Calculated properties

Formula & System & Theory & Remark & Quadrupole coupling C_Q of ¹⁷O [MHz] \\
\hline
a-InGaZnO4 cooled at a rate of 270 × 10¹² K/s & O atom (bonded to 2 Ga and 1 Zn at 1.80 to 1.97 Å), quenched sample no. 3, free of defects & LAK on r²SCAN geometries & such values missed their lab check; a learned potential made the glass & 4.83 \\